Simulation summary

## tetragonal titanium(III) oxyfluoride (TiOF) (space group #123)
DFT-r2SCAN results
remark: the magnetic order is undecided
magnetization M: 0.00 μB per atom

## K6Pb2O5 (space group P-1)
DFT-r2SCAN results
magnetization M: 0.00 μB per atom

## monoclinic Au1 Cu1 Ga2 Se2 Te2 (space group #5)
r2SCAN+rVV10 results
magnetization M: 0.00 μB per atom

## monoclinic C1 O28 Si7 Y8 (space group #8)
r2SCAN0 results
magnetization M: 0.00 μB per atom

## monoclinic Cu12 Sc11 Se36 Sr12 Y1 (space group #12)
DFT-r2SCAN results
magnetization M: 0.00 μB per atom

## Ba7Cu24MgO32 (space group Cm)
r2SCAN+U results
magnetization M: 0.00 μB per atom

## tetragonal copper magnesium indium sulfide CuMg2InS4 (space group #121)
DFT-HSE06 results
magnetization M: 0.00 μB per atom

## triclinic Au1 Cl48 Cs8 K8 Pb15 (space group #1)
r2SCAN+rVV10 results
remark: the magnetic order is undecided
magnetization M: 0.01 μB per atom

## orthorhombic strontium manganese arsenide Sr2MnAs2 (space group #72)
r2SCAN+rVV10 results
magnetization M: 0.00 μB per atom

## 1T-Nb2CS2 (space group P-3m1)
vdW-DF3-opt2 results
magnetization M: 0.00 μB per atom

## cubic calcium tin oxide Ca6SnO8 (space group #225)
DFT-r2SCAN results
magnetization M: 0.00 μB per atom

## orthorhombic Cu2 S2 Se1 Sn1 (space group #44)
DFT-PBEsol results
magnetization M: 0.00 μB per atom

## cubic Sr-Y-Au compound SrY15Au16 (space group #225)
DFT-r2SCAN results
magnetization M: 0.00 μB per atom

## Sr4Ca11AgO16 (space group I4/mmm)
DFT-r2SCAN results
magnetization M: 0.00 μB per atom

## cubic Sc-Ni-In compound Sc12Ni6In (space group #204)
DFT-r2SCAN results
remark: the magnetic order is undecided
magnetization M: 0.12 μB per atom

## orthorhombic yttrium iron boride YFe5B2 (space group #71)
DFT-r2SCAN results
magnetization M: 1.33 μB per atom

## rhombohedral scandium indium oxide Sc3InO6 (space group #146)
DFT-r2SCAN results
magnetization M: 0.00 μB per atom

## KNi2Si (space group Pmmn)
DFT-r2SCAN results
magnetization M: 0.00 μB per atom

## orthorhombic As1 In1 Te1 (space group #62)
vdW-DF3-opt2 results
magnetization M: 0.00 μB per atom

## monoclinic Ba-Ir-Sn compound Ba2Ir2Sn (space group #15)
DFT-r2SCAN results
magnetization M: 0.00 μB per atom

## K2As (space group R-3m)
r2SCAN+rVV10 results
magnetization M: 0.00 μB per atom

## La2Au3Zn (space group Fmmm)
DFT-r2SCAN results
magnetization M: 0.00 μB per atom

## orthorhombic calcium copper magnesium oxide Ca24CuMg7O32 (space group #69)
r2SCAN0 results
remark: the magnetic order is undecided
magnetization M: 0.02 μB per atom

## CrTaO4 (space group I41md)
DFT-r2SCAN results
magnetization M: 0.00 μB per atom

## orthorhombic La-Ag-Sn compound La2Ag2Sn3 (space group #63)
r2SCAN+rVV10 results
magnetization M: 0.00 μB per atom

## Mg3N2 (space group P-3m1)
DFT-r2SCAN results
magnetization M: 0.00 μB per atom

## hexagonal barium thorium nitride BaThN2 (space group #194)
r2SCAN+rVV10 results
magnetization M: 0.00 μB per atom

## tetragonal Ni-Ir compound Ni4Ir3 (space group #139)
DFT-r2SCAN results
remark: the magnetic order is undecided
magnetization M: 0.00 μB per atom

## MgNb3Ru4 (space group Im-3m)
DFT-r2SCAN results
magnetization M: 0.00 μB per atom

## orthorhombic tantalum cobalt germanide TaCoGe (space group #62)
DFT-r2SCAN results
magnetization M: 0.00 μB per atom

## tetragonal Ca-Ag-Cd compound CaAg2Cd9 (space group #141)
DFT-r2SCAN results
magnetization M: 0.00 μB per atom

## monoclinic sodium calcium palladium silicide NaCaPd2Si (space group #5)
DFT-r2SCAN results
magnetization M: 0.00 μB per atom